First-principles data

Within PBEsol, the (010) ordered Hf0.25Ti1.75N surface in Imm2 (6.9 Å thick) is found to have a work function of 3.63 eV.

Within N12, In substituting for Ge in La2Rh3Ge in R-3m (1 in 4) is found to have a DOS within ~0.4 eV of E_F of 0.545 states/eV per atom.

Sodium at the molybdenum position in vanadyl molybdate in P4/n (on 1 of 4 sublattice sites) was studied in PBEsol (remark: doubtful), where its DOS within ~0.4 eV of E_F equals 0.304 states/eV per atom and its M_tot per cell equals 0.971 μ_B.

Iodine at the selenium position (site 2 of 3) in MgSn4Se5 in C2/m (on 1 of 15 sublattice sites) was studied in HSE06 (remark: doubtful: the cells may differ in a second way, such as a distortion that only some of them made, so their differences needn't come from the stated change), where its energy of substitution equals 0.88 eV.

Within HSE06, HfMn2Al4 in I4/mmm is found to have a DOS within ~0.4 eV of E_F of 0.313 states/eV per atom, a degree of spin polarisation around E_F of -22.31 % and a maximum spin magnetic moment on a single atom of 3.518 μ_B.

Within AM05, the (001) Rb2PdH2 surface in I4/mmm (6.3 Å thick) is found to have a surface energy γ of 0.09 J/m^2.

ScSbO4 in C2/c was studied in HSE06, where its cell length a equals 6.755 Å, its unit-cell edge length b equals 10.69 Å and its lattice parameter c equals 4.902 Å.

A (010) film of Fe2P2O7 (about 12 Å thick, with Co for the outermost Fe) was studied in PBEsol, where its ionisation energy equals 5.19 eV.

Within r2SCAN+SOC, a neutral Ge vacancy in W2GeSi3 in P21/m (24-atom cell) is found to have a DOS within ~0.4 eV of E_F of 0.330 states/eV per atom.

Within PBEsol, gold at the platinum position in Ir2Rh9Pt in P4/mmm (on 1 of 4 sublattice sites) is found to have a DOS within ~0.4 eV of E_F of 1.290 states/eV per atom.

Bismuth at the antimony position (site 1 of 2) in ordered AlAs0.6Sb0.4 in Cm (on 1 of 6 sublattice sites) was studied in PBEsol, where its energy of substitution equals 0.53 eV.

ordered CsI1.5Br0.5 in Cm was studied in CAM-B3LYP (remark: doubtful: the step to a band edge, which was taken from another method's bands, may not hold here), where its calculated VBM–CBM gap equals 5.42 eV.

A neutral vacant iridium site in Mg3IrCu2 in P-3m1 (48-atom supercell, referenced to the pure elements) was studied in mBEEF (remark: doubtful: it includes the strain energy of another functional's geometry), where its formation enthalpy equals 0.84 eV.

Within LDA, phosphorus at the oxygen position (3-fold site) in Bi12SnO20 in I23 (on 1 of 20 sublattice sites) (remark: doubtful: it includes the strain energy of another functional's geometry) is found to have an energy of substitution of 4.94 eV.

The (110) surface of MgAuSb in F-43m (6.8 Å film) was studied in HSE06 (remark: doubtful: it includes the strain energy of another functional's geometry), where its surface energy γ equals 0.69 J/m^2.

Within rVV10, antimony at the tantalum position (site 2 of 2) in Ta2NbWS8 in P3m1 (on 1 of 6 sublattice sites) is found to have an energy of substitution of 4.44 eV.